Q: What does PBE0-D3(BJ)//ωB97X-D3(BJ) give for the gas-phase dissociation TiCl2(OtBu) → TiCl2 + OtBu (remark: not checked against measurements)?
A: The bond dissociation energy (BDE) at 0 K is 4.57 eV.

Task: estimate the PBE0-D3(BJ)//ωB97X-D3(BJ) result for the unimolecular gas-phase decomposition of B(PH3) to B + PH3 (remark: not checked against measurements; a ground state's spin is unsure).
Answer: bond dissociation energy (BDE) at 0 K 0.70 eV

Task: estimate the r²SCAN-D4//ωB97X-D3(BJ) result for gas-phase AsOBr fragmenting into AsO and atomic bromine (remark: not checked against measurements).
Answer: bond dissociation energy (BDE) at 0 K 3.02 eV

Q: What does B2GP-PLYP-D3(BJ)//ωB97X-D3(BJ) give for the gas-phase dissociation RuCpMe → RuCp + CH3 (remark: not checked against measurements)?
A: The bond dissociation energy (BDE) at 0 K is 2.97 eV.

Q: What does B2GP-PLYP-D3(BJ)//ωB97X-D3(BJ) give for the gas-phase dissociation TaMe → Ta + CH3 (remark: not checked against measurements; an atom's spin-orbit lowering may be too small)?
A: The bond dissociation energy (BDE) at 0 K is 2.47 eV.

Task: estimate the r²SCAN-D4//ωB97X-D3(BJ) result for the gas-phase dissociation BH2Ph → BH2 + Ph (remark: not checked against measurements).
Answer: bond dissociation energy (BDE) at 0 K 4.81 eV

Task: estimate the ωB97M-V//ωB97X-D3(BJ) result for the gas-phase dissociation ZnEt(CF3) → ZnEt + CF3 (remark: not checked against measurements).
Answer: bond dissociation energy (BDE) at 0 K 3.24 eV

Task: estimate the ωB97M-V//ωB97X-D3(BJ) result for the gas-phase dissociation SnMe3(OH) → SnMe3 + OH (remark: not checked against measurements).
Answer: bond dissociation energy (BDE) at 0 K 4.08 eV

Q: What does PBE0-D3(BJ)//ωB97X-D3(BJ) give for the gas-phase dissociation Mg(EtCp)2 → Mg(EtCp) + EtCp (remark: not checked against measurements)?
A: The bond dissociation energy (BDE) at 0 K is 3.29 eV.

Task: estimate the PBE0-D3(BJ)//ωB97X-D3(BJ) result for gas-phase GeHFCl2 fragmenting into GeHCl2 and atomic fluorine (remark: not checked against measurements).
Answer: bond dissociation energy (BDE) at 0 K 5.10 eV

Task: estimate the B2GP-PLYP-D3(BJ)//ωB97X-D3(BJ) result for the gas-phase dissociation CoF(CO) → CoF + CO (remark: not checked against measurements; a ground state's spin is unsure).
Answer: bond dissociation energy (BDE) at 0 K 2.54 eV

Q: What does CCSD(T)//ωB97X-D3(BJ) give for the gas-phase dissociation GaH2(OiPr) → GaH2 + OiPr (remark: not checked against measurements)?
A: The bond dissociation energy (BDE) at 0 K is 4.23 eV.

Q: What does PBE0-D3(BJ)//ωB97X-D3(BJ) give for the gas-phase dissociation SiH2Et → SiHEt + H (remark: not checked against measurements)?
A: The bond dissociation energy (BDE) at 0 K is 2.93 eV.

Q: What does ωB97M-V//ωB97X-D3(BJ) give for the gas-phase dissociation SeH(tBu) → SeH + tBu (remark: not checked against measurements)?
A: The bond dissociation energy (BDE) at 0 K is 2.48 eV.

Task: estimate the CCSD(T)//ωB97X-D3(BJ) result for the gas-phase dissociation TeHPh → TePh + H (remark: not checked against measurements).
Answer: bond dissociation energy (BDE) at 0 K 2.65 eV

Q: What does PBE0-D3(BJ)//ωB97X-D3(BJ) give for the gas-phase dissociation AlPhCl2 → AlPhCl + Cl (remark: not checked against measurements)?
A: The bond dissociation energy (BDE) at 0 K is 5.00 eV.

Task: estimate the CCSD(T)//ωB97X-D3(BJ) result for gas-phase HfCl2(NH2) fragmenting into HfCl(NH2) and atomic chlorine (remark: not checked against measurements; the spin-orbit correction may lower a closed shell slightly too much).
Answer: bond dissociation energy (BDE) at 0 K 5.06 eV

Task: estimate the ωB97M-V//ωB97X-D3(BJ) result for gas-phase FeBr(CO) fragmenting into Fe(CO) and atomic bromine (remark: not checked against measurements; a ground state's spin is unsure).
Answer: bond dissociation energy (BDE) at 0 K 4.36 eV

Task: estimate the ωB97M-V//ωB97X-D3(BJ) result for the gas-phase dissociation TaO(OMe) → Ta(OMe) + O (remark: not checked against measurements; spin-contaminated).
Answer: bond dissociation energy (BDE) at 0 K 8.00 eV

Task: estimate the ωB97M-V//ωB97X-D3(BJ) result for the gas-phase dissociation SnMe(OMe) → Sn(OMe) + CH3 (remark: not checked against measurements).
Answer: bond dissociation energy (BDE) at 0 K 2.49 eV

Task: estimate the r²SCAN-D4//ωB97X-D3(BJ) result for the gas-phase dissociation Mo(iPrCp)2H2 → Mo(iPrCp)H2 + iPrCp (remark: not checked against measurements).
Answer: bond dissociation energy (BDE) at 0 K 4.76 eV

Task: estimate the r²SCAN-D4//ωB97X-D3(BJ) result for the gas-phase dissociation GeCl3(OMe) → GeCl3 + OCH3 (remark: not checked against measurements).
Answer: bond dissociation energy (BDE) at 0 K 3.35 eV

Q: What does r²SCAN-D4//ωB97X-D3(BJ) give for the gas-phase dissociation (SiMeCl2)2 → CH3SiCl2SiCl2CH2 + H (parent molecule: 1,1,2,2-tetrachloro-1,2-dimethyldisilane) (remark: not checked against measurements)?
A: The bond dissociation energy (BDE) at 0 K is 4.13 eV.

Task: estimate the PBE0-D3(BJ)//ωB97X-D3(BJ) result for the gas-phase dissociation CH3CHF2 → CHF2 + CH3 (parent molecule: 1,1-difluoroethane) (remark: not checked against measurements).
Answer: bond dissociation energy (BDE) at 0 K 3.98 eV